Calculated properties

[ωB97M-V//ωB97X-D3(BJ)] the gas-phase dissociative electron attachment e⁻ + Cu(acac)(CNMe) → Cu(CNMe)⁻ (as loosely held pieces) + acac, CNMe: methyl isocyanide, acac: acetylacetonato (remark: not checked against measurements): Eth (thermochemical, 0 K) = 3.53 eV
[ωB97M-V//ωB97X-D3(BJ)] gas-phase ion-pair formation e⁻ + HfBr(NMe2)3 → Hf(NMe2)3⁺ + Br⁻ + e⁻ (remark: not checked against measurements): Eth (thermochemical, 0 K) = 7.02 eV